Simulation summary

CaCrO4(100)/GaS(0001) interface; r2SCAN+rVV10; ideal work of separation 0.282 J m-2; shortest nearest-neighbour distance across the interface 2.98 angstrom; dipole potential step across the interface 0.0548 eV
rock-salt NbN(100)/CuTe(001) interface, fit 2; r2SCAN+rVV10; ideal work of separation 1.02 J m-2; shortest nearest-neighbour distance across the interface 2.99 angstrom; contact potential difference -1.41 eV
P-3m1 TiS2(0001) on Fm-3m PbS(100); r2SCAN+rVV10; ideal work of separation 0.466 J m-2; shortest nearest-neighbour distance across the interface 3.25 angstrom; dipole potential step across the interface 1.37 eV
I4/mmm In(110) on C2/c Al2Ge2O7(110); r2SCAN+rVV10 (remark: this method failed a lab check: work of separation); ideal work of separation 1.18 J m-2
Cmcm BaPd(111) on Imma BaAg2(011), fit 2; r2SCAN+rVV10; ideal work of separation 0.974 J m-2; shortest nearest-neighbour distance across the interface 2.74 angstrom; contact potential difference 0.354 eV
Fe(110)/ZnO(11−20) stack; r2SCAN+rVV10 (remark: this method failed a lab check: a work of adhesion's change between two substrates); ideal work of separation 2.10 J m-2; min(W_sep, 2γ_metal) 2.10 J m-2; θ_c 105 degrees
Ir(111)/ScPt(111) interface; r2SCAN+rVV10; ideal work of separation 3.76 J m-2; shortest nearest-neighbour distance across the interface 2.68 angstrom; contact potential difference 1.29 eV
PtAl(100)/AlGaN2(110) [wurtzite (10-10)] interface, fit 2; r2SCAN+rVV10 (remark: this method failed a lab check: work of separation); ideal work of separation 2.27 J m-2